Ti2CrN3 (space group Immm) by PBE → N(E) within ~0.2 eV of EF 0.374 states/eV per atom, electron spin polarization in an energy window around EF -19.36 %, maximum spin magnetic moment on a single atom 2.191 μ_B
Ga2InAsSb2 (space group I-4m2) by PBE (remark: doubtful: the k-mesh, or the interpolation on it, may be too coarse) → N(E) within ~0.2 eV of EF 0.379 states/eV per atom
ruthenium nitride (RuN) (space group F-43m) by r2SCAN → N(E) within ~0.2 eV of EF 0.546 states/eV per atom, avg. Fermi velocity vF 4.948 10⁵ m/s
alpha-TiPt, on the lattice of MoPt by rSCAN → N(E) within ~0.2 eV of EF 0.844 states/eV per atom, avg. Fermi velocity vF 3.723 10⁵ m/s